First-principles data

Formula; Space group; Method; Lattice constant a [Å]; Lattice constant c [Å]; Density [g/cm³]; Mean distance to the nearest neighbour [Å]
chromium nitride (Cr6N); P-31m; PBEsol; 4.485; 4.229; 7.348; 1.893